Computed values

According to HSE, monoclinic BaLaTe₂ (#12) has a computed band gap of 0.00 eV.

According to BLYP+D3(BJ), cubic BN (biaxially strained by +0.5% in the (111) plane) has a computed band gap of 4.86 eV. Measurements on unstrained BN (zincblende, F-43m) find a band gap of 6.36 eV (298 K).

According to r²SCAN, hexagonal Ti₅MoN₆ (#189) (cell parameters taken from W₅MoN₆) has a computed band gap of 0.00 eV.

According to GGA-PBEsol, tetragonal Al₂SiS (#122) (under uniaxial strain of +2% in the [100] direction, other dimensions fixed) has a computed band gap of 1.08 eV.

According to WC, trigonal MgLaCuP₂ (#156) has a computed band gap of 0.49 eV.

According to N12-SX, hexagonal ZrGa₂ (#191) has a computed band gap of 0.00 eV.

According to SCAN0, RbAsCl3F (P1) has a computed band gap of 5.59 eV.

At the HSE level, tetragonal CuCd₂GaS₄ (#82) shows a computed band gap of 1.84 eV.

According to GGA-PBEsol, tetragonal NiIn₂ (#140) has a computed band gap of 0.00 eV.

According to LC-ωPBE, tetragonal KNa₂CuO₂ (#139) has a computed band gap of 8.55 eV.

At the HISS level, tetragonal CuNi₄Zn₅ (#123) shows a computed band gap of 0.00 eV.

At the PBEsol+D3 level, rhombohedral NaSr₂InI₆ (#146) shows a computed band gap of 3.11 eV.

According to MS1, orthorhombic CuC₂N₃ (#63) has a computed band gap of 2.41 eV.

At the HSE level, orthorhombic SiO₂ (#33) shows a computed band gap of 7.62 eV. Measurements on SiO2 (phase not stated) find a band gap of 9.0 eV (indirect).

At the LAK level, tetragonal ordered ZnGe₀.₅Si₀.₅N₂ (#121) (uniaxial strain ∥ [001]: -2%) shows a computed band gap of 2.69 eV.

According to GGA-PBEsol, rhombohedral MgCN₂ (#166) (biaxially strained by +0.75% in the (0001) plane) has a computed band gap of 3.71 eV.